With r²SCAN, we obtain for K6Ir2O9 (P21/c) a magnetic moment per atom of 0.00 μ_B/atom. Calculations on Co₃Ga₂Ge₂ (R3̄m, #166) with r²SCAN yield a magnetic moment per atom of 0.00 μ_B/atom. With r2SCAN+rVV10, we obtain for Ba₆WH₆O₆ (R3̄, #148) a magnetic moment per atom of 0.00 μ_B/atom. Calculations on RbCa₂Mo₂ReO₁₂ (C2/c, #15) with r²SCAN yield a magnetic moment per atom of 0.00 μ_B/atom. Calculations on HfNbO4 (I-4m2) with r²SCAN (remark: the magnetic order is undecided) yield a magnetic moment per atom of 0.00 μ_B/atom. Calculations on Nb₄Cu₃Hg₂ (I4/mmm, #139) with r²SCAN yield a magnetic moment per atom of 0.00 μ_B/atom. With r2SCAN+U, we obtain for Mn₄Sb₂O₉ (P3̄c1, #165) a magnetic moment per atom of 0.00 μ_B/atom. With r²SCAN, we obtain for LaPS₄ (I4₁/acd, #142) a magnetic moment per atom of 0.00 μ_B/atom.